formula  case  functional  remark  energy of desorption of the gaseous product [eV]
OH-terminated amorphous SiO2 (4.1 OH/nm²)  reaction O-H* + O-Co(iPr-amd)* → (O)2Co* + HiPr-amd (later ligand exchange; following O-H* + Co(iPr-amd)2 → O-Co(iPr-amd)* + HiPr-amd; the grafted Co is bonded to one O of the surface; iPr-amd = N,N'-diisopropylacetamidinato), 1.45 nm² surface cell  ωB97M-V//r2SCAN+rVV10  not checked against measurements; may be largely strain; one patch of a glass that a learned potential made; the reference surface isn't in its lowest form  2.36